DFT results

formula & space group & method & result \\
\hline
Hg₃V₂O₆ & P1̄ & HSEsol & net magnetic moment μ 0.0 μ_B/atom \\
LuTe3 & Cmcm & r2SCAN+rVV10 & decomposition energy (negative if stable) 30 meV atom⁻¹ \\